DFT results

[r2SCAN+SOC] ReUB₃ (P6₃/mmc), Hf at the U position, 1 out of 6 (remark: doubtful: it includes the strain energy of another functional's geometry): substitution energy E_sub = 0.27 eV